CoMnLa in Imma / LDA (VWN) / magnetic moment: 1.0 μB per atom
CdHgSSe in P3m1, -1.5% uniaxial strain along [11-20] / DFT-PBE / lattice constant a: 4.321 Å / lattice constant c: 7.078 Å / density: 6.223 g/cm³ / mean distance to the nearest neighbour: 2.616 Å / shortest distance from Se to its first shell of neighbours: 2.679 Å / longest distance from Se to its first shell of neighbours: 2.700 Å
HfTaFe4 in P63mc / DFT-PBEsol / density of states within about 0.4 eV of the Fermi level: 1.134 states/eV per atom / spin polarisation near the Fermi level: -10.54 % / largest spin moment on one atom: 1.641 μB
CrNbSe2O10 in P4, on the lattice of CrNbS2O10 / DFT-PBEsol / density of states within about 0.4 eV of the Fermi level: 0.204 states/eV per atom / spin polarisation near the Fermi level: 22.36 % / largest spin moment on one atom: 1.865 μB